DFT results

We ran DFT (r2SCAN) on one H atom captured in an O vacancy in a-InGaZnO_x (In:Ga:Zn = 1:2:1) (averaged over sites) (remark: a learned potential made the glass; not checked against measurements) and found that its energy of reaction per H for incorporation of H from H₂ gas into the vacancy, q = 0 before and +1 after filling, E_F at CBM (negative = exothermic) is -0.53 eV and its energy of reaction per H for incorporation of H from H₂ gas into the vacancy, q = +2 before and +1 after filling, E_F at CBM (negative = exothermic) is -0.52 eV.

We ran B2GP-PLYP-D3(BJ)//ωB97X-D3(BJ) on gaseous Ni(OH) (name: hydroxonickel) (remark: not checked against measurements; spin-contaminated; an electronic state is unsure) and found that its VIE is 8.18 eV, its adiabatic ionization potential is 8.06 eV and its VEA is 1.13 eV.